Calculated properties

Task: estimate the RPBE//rev-vdW-DF2 result for the reaction Rh(MeCp)* → Rh* + (MeCp)* on Rh(100) (remark: this method puts whole depositions too far uphill; a ligand is bound by another atom than usual; an adsorbate's ring lies on the surface, and has nearly left its metal).
Answer: energy change of the surface reaction, each species adsorbed on its own -0.29 eV